Simulation summary

HSE06 gives Cd_Tl in Tl2ZrBr6 (R-3) (1 in 8) a computed largest gap near EF of 2.260 eV, a computed energy of the lowest unoccupied state relative to the highest occupied state of 0.865 eV, a total spin magnetic moment of the cell of 1 μ_B and a largest atomic spin magnetic moment of 0.401 μ_B.

PBE0 gives Li substituting for Cu in Cu2ZnSnSe4 (I-42m) (1 in 10) a computed largest gap near EF of 1.433 eV and a computed energy of the lowest unoccupied state relative to the highest occupied state of 1.433 eV. When undoped Cu2ZnSnSe4 (kesterite, I-4) is measured, the band gap is 1.0 eV (approximate value).

r2SCAN0 gives neutral V_S (next to 3 Mg and 1 Zn) in Mg2CdZn3S6 (Cm) (48-atom cell) a computed largest gap near EF of 3.794 eV and a computed energy of the lowest unoccupied state relative to the highest occupied state of 3.794 eV.

PBE0-1/3 gives Br_Se in Mg4SeTe3 (R3m) (1 in 4) (remark: doubtful) a computed largest gap near EF of 2.817 eV, a total spin magnetic moment of the cell of 0.000 μ_B and a largest atomic spin magnetic moment of 0.000 μ_B.

HISS predicts that Ge_Se (site 1 of 3) in Ag3PSe4 (Pmn21) (1 in 16) has a computed largest gap near EF of 1.304 eV and a computed energy of the lowest unoccupied state relative to the highest occupied state of 1.304 eV.

HSE12+SOC gives S_O (next to 1 Ge and 2 Ti) in HfTiGe2O8 (Pmmm) (12.5% S) a computed largest gap near EF of 1.159 eV and a computed energy of the lowest unoccupied state relative to the highest occupied state of 1.159 eV.

DD-RSH-CAM predicts that neutral V_Pb (site 6 of 7) in Pb7S3SeTe3 (Cm) (42-atom cell) has a computed largest gap near EF of 0.865 eV and a computed energy of the lowest unoccupied state relative to the highest occupied state of 0.000 eV.

r²SCAN predicts that Se_As (site 3 of 4) in InAl4PAs4 (R3m) (1 in 16) has a computed largest gap near EF of 1.091 eV and a computed energy of the lowest unoccupied state relative to the highest occupied state of 0.000 eV.

RS-DDH+SOC gives ilmenite CdSnO3 (R-3) a computed largest gap near EF of 3.338 eV and a computed energy of the lowest unoccupied state relative to the highest occupied state of 3.338 eV. Measurements on it find a band gap of 3.07 eV (ilmenite).

PBEsol gives neutral V_O (3-fold site) in BaMnS2O8 (P321) (36-atom cell) (remark: doubtful: the cells may differ in a second way, such as a distortion that only some of them made, so their differences needn't come from the stated change) a computed largest gap near EF of 2.234 eV and a computed energy of the lowest unoccupied state relative to the highest occupied state of 2.234 eV.

r²SCAN gives neutral V_N (site 1 of 7) in YSc5AlN7 (Cm) (28-atom cell) a computed largest gap near EF of 0.687 eV and a computed energy of the lowest unoccupied state relative to the highest occupied state of 0.000 eV.

HSE06 predicts that Ge7SbSSe6Te (P1) (far pair) has a computed largest gap near EF of 0.640 eV and a computed energy of the lowest unoccupied state relative to the highest occupied state of 0.000 eV.

HSE06 predicts that a neutral O vacancy (site 4 of 6) in ScZn3InO6 (R3m) (33-atom cell) has a computed largest gap near EF of 1.178 eV and a computed energy of the lowest unoccupied state relative to the highest occupied state of 1.017 eV.

HSE06 gives Hf_Zr (site 2 of 2) in Y4Zr3O12 (P-1) (1 in 6) a computed largest gap near EF of 5.903 eV and a computed energy of the lowest unoccupied state relative to the highest occupied state of 5.903 eV.

HSE06 predicts that ZnGa2SSe3 (P1) has a computed largest gap near EF of 2.701 eV and a computed energy of the lowest unoccupied state relative to the highest occupied state of 2.701 eV.

MS-PBEl predicts that S substituting for Cl in Li2ClBr (I-42d) (1 in 8) has a computed largest gap near EF of 5.034 eV and a computed energy of the lowest unoccupied state relative to the highest occupied state of 0.000 eV.

HSE06 predicts that OsTlCl6 (R-3m) has a computed largest gap near EF of 2.080 eV, a computed energy of the lowest unoccupied state relative to the highest occupied state of 2.080 eV and a largest atomic spin magnetic moment of 2.145 μ_B.

HSE06 gives Al substituting for In (site 3 of 3) in In7GaAs8 (I-4m2) (1 in 14) a computed largest gap near EF of 0.581 eV and a computed energy of the lowest unoccupied state relative to the highest occupied state of 0.581 eV.

HSE06 gives Cr_Ga in β-GaN (12.5% Cr) a computed largest gap near EF of 1.830 eV, a computed energy of the lowest unoccupied state relative to the highest occupied state of 0.000 eV, a total spin magnetic moment of the cell of 3 μ_B and a largest atomic spin magnetic moment of 2.582 μ_B. As measured, undoped GaN (zincblende, F-43m) has a band gap of 3.23 eV (direct, modulated photoreflectance).

WC predicts that mullite-type Bi2Al4O9 has a computed largest gap near EF of 2.769 eV and a computed energy of the lowest unoccupied state relative to the highest occupied state of 2.769 eV.

B3PW91 gives BeZnSeTe (R3m) a computed largest gap near EF of 2.817 eV and a computed energy of the lowest unoccupied state relative to the highest occupied state of 2.817 eV.

r²SCAN predicts that neutral V_Zn (site 4 of 5) in Hg3Zn5SSe7 (Pm) (32-atom cell) has a computed largest gap near EF of 0.829 eV and a computed energy of the lowest unoccupied state relative to the highest occupied state of 0.000 eV.

HSE06 predicts that ReCl3 (R-3m) (remark: doubtful: a missing or small moment may come from starting with too little spin, or none) has a computed largest gap near EF of 1.518 eV and a computed energy of the lowest unoccupied state relative to the highest occupied state of 1.518 eV.

revM11 predicts that ZrSiO4 (I41/amd) has a computed largest gap near EF of 12.54 eV and a computed energy of the lowest unoccupied state relative to the highest occupied state of 12.54 eV. Experiment gives it a band gap of 6.5 eV (body-centred tetragonal, approximate).